First-principles data

IrCu (space group I41/amd), on the lattice of IrRh by r2SCAN => density of electronic states g(E) within roughly 0.2 eV on either side of the Fermi level 0.970 states/eV per atom, mean magnitude of the group velocity on the Fermi surface 2.842 10⁵ m/s, direction-averaged Drude plasma frequency 4.395 eV, in-plane Drude plasma frequency 4.643 eV, ħω_p,c 3.852 eV, directionally averaged resistivity–mean free path product 9.787 10⁻¹⁶ Ω m²
Ti6AlSb2 (space group #189), constrained to the Ti6SnSb2 lattice by WC => density of electronic states g(E) within roughly 0.2 eV on either side of the Fermi level 0.525 states/eV per atom
Y3Zn2Al (space group #123) by rev-vdW-DF2 => density of electronic states g(E) within roughly 0.2 eV on either side of the Fermi level 0.868 states/eV per atom
Sc6O (space group #162), -4.5% uniaxial deformation along [0001], cell otherwise fixed by r²SCAN-L => density of electronic states g(E) within roughly 0.2 eV on either side of the Fermi level 1.373 states/eV per atom, energy relative to the unstrained structure 20.94 meV/atom, longitudinal stress in uniaxial tension (+) or compression (−) -6.779 GPa
WNb2Rh3 (space group #123) by PBEsol => density of electronic states g(E) within roughly 0.2 eV on either side of the Fermi level 0.765 states/eV per atom, Hill shear modulus 104.9 GPa, E_VRH 278.1 GPa, elastic stiffness c11 473.7 GPa, elastic stiffness c12 125.1 GPa, elastic stiffness c13 188.5 GPa
CaLa2GeO (space group #123) by optB88-vdW => density of electronic states g(E) within roughly 0.2 eV on either side of the Fermi level 0.871 states/eV per atom
Y2InN (space group #166) by SG4 => density of electronic states g(E) within roughly 0.2 eV on either side of the Fermi level 0.612 states/eV per atom, mean magnitude of the group velocity on the Fermi surface 4.019 10⁵ m/s
Ti4N3 (space group #65) by MS-PBEl => density of electronic states g(E) within roughly 0.2 eV on either side of the Fermi level 0.497 states/eV per atom
NbTaW (space group #74) by r²SCAN+rVV10 => density of electronic states g(E) within roughly 0.2 eV on either side of the Fermi level 0.388 states/eV per atom
Ge2Si2C (space group #160), (0001) biaxial strain, ε = +1.2% by SCAN => density of electronic states g(E) within roughly 0.2 eV on either side of the Fermi level 0.099 states/eV per atom
V4CN3 (space group Pmm2), on the lattice of Ta4CN3 by PBEsol => density of electronic states g(E) within roughly 0.2 eV on either side of the Fermi level 0.786 states/eV per atom
Ta6Te3S (space group Amm2), -3% uniaxial strain along [010], other dimensions held by MGGAC => density of electronic states g(E) within roughly 0.2 eV on either side of the Fermi level 0.548 states/eV per atom